Calculated properties

crystal, system, functional, remark, lower limit of the base-10 logarithm of the rate of uptake on TiN(100) relative to that on SiO2 at 150 °C, upper limit of the common logarithm of the ratio of the uptake rate on the (100) surface of TiN to that on SiO2 at 150 °C
bare TiN(100) versus amorphous SiO2 with 4.1 OH per nm², "initial uptake of (2,4-dimethylpentadienyl)(ethylcyclopentadienyl)ruthenium after the inhibitor 3-hexyne (100 Pa; a full layer wherever it stays), precursor at 10 Pa", transition-state theory on r2SCAN+rVV10 (no better than guessing on published processes), "this method missed its lab check on sticking probabilities; first steps on ideal surfaces, not a film's selectivity; one patch of a glass that a learned potential made; the limits are for a further step that takes 1 s or no time; the slab has a lower form; this approach missed its lab check on selectivity; uptake on SiO2 is rough; uptake on TiN(100) is rough", -55.1, -47.3